Simulation summary

compound & space group & method & remark & energy of mixing ΔE$_{mix}$ (reference states: Cu$_{2}$ZnSnS$_{4}$ and Cu$_{2}$ZnSnSe$_{4}$, both in space group P$\bar{4}$2m) [meV atom⁻¹] \\
\hline
Cu$_{2}$ZnSnSe$_{2}$S$_{2}$ & Cmm2 & LAK & doubtful: it includes the strain energy of another functional's geometry & 8.326 \\